lutetium indium gallium nitride (Lu2In3Ga3N8) in P3m1, trigonal by PET-MAD-S 1.6 (machine-learned potential) (remark: without LO-TO splitting) => ω_max(Γ) 692 1/cm
Cs2O8IBr in I-4m2, tetragonal, +1% biaxial strain in the (001) plane by r²SCAN (remark: without LO-TO splitting) => ω_max(Γ) 890 1/cm
HfRh2Ni intermetallic in P4/mmm, tetragonal by HSE12 (remark: without LO-TO splitting) => ω_max(Γ) 242 1/cm
L10 IrV in P4/mmm, tetragonal, +0.5% biaxial strain in the (100) plane by r²SCAN (remark: without LO-TO splitting) => ω_max(Γ) 240 1/cm